r²SCAN+rVV10 gives Mo_6 cluster on the clean m-ZrO2(-111) surface (lowest-energy 2D structure, lying flat) a minimum Mo–Mo distance within the cluster of 2.12 angstrom, a shortest distance to a surface O atom of 2.04 angstrom, a qB(cluster) of 0.93 e, a total Hirshfeld spin moment of the cluster of 0.1 Bohr magnetons and a cluster/support interaction energy with the isolated cluster kept at its adsorbed geometry (positive for attraction) of 7.98 eV.